DFT results

We ran DFT-HSE06 on Mg on Al's site next to N on O's site in alpha-Al2O3 (R-3c) (charge +3, spin 1/2, about C1 symmetry, nucleus: Al with 5 O at 1.73 to 1.92 Å, 2.34 Å from the atom with the most spin) (remark: the isotropic part lacks core polarization) and found that its isotropic hyperfine parameter a for ²⁷Al is -3.32 MHz and its ²⁷Al anisotropic hyperfine constant b (A∥ = a + 2b) is 1.13 MHz.

We ran r2SCAN on HSE06 geometries on O on N's site next to O on N's site in wurtzite AlN (P63mc) (charge +1, spin 1/2, about Cs symmetry, nucleus: Al with 4 N at 1.88 to 1.90 Å, 3.12 Å from the atom with the most spin) (remark: this charge is never the stable one; the isotropic part lacks core polarization) and found that its isotropic hyperfine parameter a for ²⁷Al is 27.4 MHz and its ²⁷Al anisotropic hyperfine constant b (A∥ = a + 2b) is 1.57 MHz.